Computed values

* chlorinated rutile TiO2(110), with 2.6 terminal Cl and 2.6 bridging Cl per nm², surface Ti atom (bonded to 4 O and Cl, and to F of the adsorbate; 2.6 Å below the adsorbate-free surface's top heavy atom) beside reacted F2 (split into 2 × F (on Ti)), 0.87 nm⁻² coverage: PBEsol ΔSCF on r2SCAN+rVV10 geometries (remark: its lab check passed, but had no case like this; its calibration, in a metal, may not carry over; other products may be lower; less sure, as electrons probably drifted into a level that the hole pulls down; less sure for a transition metal in a compound) EB(Ti 2p3/2) (adsorbate-free surface E_vac = 0, calibrated to one experimental line) 463.78 eV